Relaxed structures from a DFT study of Ti at the coincidence interface of Cu(111) with W(110)

They can include metastable forms and reference structures, such as a clean host or a free molecule. Learned potentials proposed many of the starting structures, and made any amorphous part.

A slab (Cu120TiW64, net moment 1.6 μB), relaxed in r2SCAN with the first 36 atoms held:
185
Lattice="0 8.7579 0 -12.641 0 0 0 0 32.29" pbc="T T F"
W -1.585 0.018 13.183
W -6.325 2.131 13.22
W -9.49 2.154 13.227
W -3.163 2.186 13.208
W -0.008 2.207 13.183
W -7.908 4.32 13.22
W -4.744 4.343 13.227
W -11.07 4.376 13.208
W -1.585 4.397 13.183
W -9.49 6.533 13.227
W -6.325 6.51 13.22
W -3.163 6.565 13.208
W -0.008 6.586 13.183
W -7.908 8.699 13.22
W -4.744 8.722 13.227
W -11.07 8.755 13.208
Cu -0.149 0.766 15.385
Cu -2.719 0.875 15.448
Cu -1.443 2.955 15.385
Cu -11.514 3.065 15.448
Cu -0.149 5.145 15.385
Cu -2.719 5.254 15.448
Cu -1.443 7.334 15.385
Cu -11.514 7.444 15.448
Cu -10.264 1.044 15.509
Cu -5.218 1.21 15.499
Cu -7.754 1.314 15.452
Cu -3.969 3.233 15.509
Cu -9.015 3.4 15.499
Cu -6.479 3.503 15.452
Cu -10.264 5.423 15.509
Cu -5.218 5.589 15.499
Cu -7.754 5.693 15.452
Cu -3.969 7.612 15.509
Cu -9.015 7.779 15.499
Cu -6.479 7.882 15.452
Ti -7.906 4.358 4.486
W -7.908 2.194 6.433
W -7.906 6.519 6.433
W -11.057 2.155 6.486
W -4.758 2.152 6.49
W -1.586 2.169 6.496
W -12.638 4.365 6.511
W -9.509 4.358 6.501
W -6.305 4.357 6.503
W -3.178 4.361 6.516
W -11.057 6.568 6.485
W -4.758 6.564 6.49
W -1.59 6.559 6.497
W -9.468 8.737 6.487
W -6.346 8.736 6.49
W -3.172 8.74 6.497
W -0.004 8.743 6.494
W -9.49 2.166 8.697
W -6.323 2.162 8.7
W -3.167 2.168 8.693
W -0.008 2.172 8.689
W -11.078 4.364 8.706
W -7.907 4.355 8.711
W -4.737 4.358 8.711
W -1.588 4.365 8.686
W -6.323 6.548 8.7
W -9.491 6.552 8.697
W -3.167 6.557 8.694
W -0.008 6.56 8.688
W -11.065 8.742 8.691
W -7.907 8.734 8.687
W -4.75 8.737 8.697
W -1.588 8.745 8.69
W -11.062 2.176 10.961
W -7.907 2.153 10.97
W -4.751 2.163 10.97
W -1.588 2.186 10.952
W -6.328 4.344 10.976
W -9.486 4.354 10.973
W -3.17 4.366 10.962
W -0.004 4.376 10.953
W -7.908 6.536 10.97
W -4.751 6.545 10.971
W -11.062 6.558 10.96
W -1.588 6.565 10.952
W -9.485 8.733 10.97
W -6.329 8.723 10.973
W -3.171 8.746 10.961
W -0.003 8.754 10.951
Cu -11.527 0.283 17.525
Cu -1.431 0.25 17.494
Cu -0.16 2.44 17.494
Cu -2.705 2.471 17.525
Cu -1.431 4.629 17.494
Cu -11.527 4.662 17.525
Cu -0.16 6.819 17.494
Cu -2.705 6.851 17.525
Cu -3.982 0.341 17.56
Cu -8.986 0.397 17.577
Cu -6.494 0.425 17.568
Cu -10.25 2.532 17.559
Cu -7.737 2.615 17.568
Cu -5.245 2.585 17.577
Cu -3.981 4.72 17.56
Cu -8.986 4.776 17.577
Cu -6.494 4.804 17.568
Cu -10.25 6.911 17.559
Cu -7.737 6.994 17.568
Cu -5.245 6.964 17.577
Cu -11.535 1.78 19.586
Cu -9.001 1.818 19.637
Cu -6.488 1.825 19.643
Cu -3.963 1.799 19.613
Cu -1.427 1.764 19.568
Cu -10.267 3.99 19.614
Cu -7.742 4.015 19.644
Cu -5.229 4.006 19.635
Cu -2.695 3.967 19.585
Cu -0.162 3.954 19.569
Cu -1.427 6.143 19.568
Cu -11.535 6.158 19.586
Cu -9.001 6.197 19.637
Cu -6.488 6.204 19.643
Cu -3.963 6.178 19.613
Cu -2.695 8.346 19.585
Cu -0.162 8.333 19.569
Cu -10.267 8.369 19.615
Cu -7.742 8.394 19.644
Cu -5.229 8.385 19.636
Cu -0.163 1.049 21.643
Cu -1.427 3.238 21.642
Cu -0.163 5.428 21.643
Cu -1.427 7.617 21.642
Cu -10.275 1.068 21.678
Cu -7.747 1.079 21.706
Cu -5.22 1.075 21.693
Cu -2.69 1.056 21.654
Cu -11.54 3.246 21.657
Cu -9.011 3.266 21.696
Cu -6.484 3.268 21.705
Cu -3.955 3.256 21.674
Cu -10.275 5.447 21.678
Cu -2.69 5.435 21.654
Cu -7.747 5.458 21.706
Cu -5.22 5.454 21.693
Cu -11.54 7.625 21.657
Cu -9.011 7.645 21.696
Cu -6.484 7.647 21.705
Cu -3.955 7.635 21.674
Cu -11.54 0.322 23.717
Cu -9.012 0.333 23.75
Cu -3.952 0.327 23.731
Cu -1.424 0.317 23.704
Cu -10.276 2.518 23.734
Cu -5.217 2.522 23.747
Cu -2.688 2.51 23.715
Cu -0.162 2.507 23.705
Cu -11.54 4.701 23.717
Cu -9.012 4.712 23.75
Cu -3.952 4.706 23.731
Cu -1.424 4.696 23.704
Cu -10.276 6.897 23.734
Cu -5.217 6.901 23.747
Cu -2.688 6.889 23.715
Cu -0.162 6.886 23.705
Cu -6.482 0.335 23.757
Cu -7.747 2.525 23.758
Cu -6.482 4.714 23.757
Cu -7.747 6.904 23.758
Cu -11.54 1.78 25.762
Cu -9.012 1.788 25.79
Cu -6.477 1.79 25.795
Cu -3.945 1.784 25.773
Cu -1.421 1.777 25.751
Cu -10.277 3.974 25.777
Cu -7.745 3.98 25.796
Cu -5.21 3.977 25.786
Cu -2.682 3.969 25.759
Cu -0.16 3.966 25.753
Cu -11.54 6.159 25.762
Cu -9.012 6.167 25.79
Cu -6.477 6.169 25.795
Cu -3.945 6.162 25.773
Cu -1.421 6.156 25.751
Cu -2.682 8.348 25.759
Cu -0.16 8.345 25.753
Cu -10.277 8.353 25.777
Cu -7.745 8.359 25.796
Cu -5.21 8.356 25.786
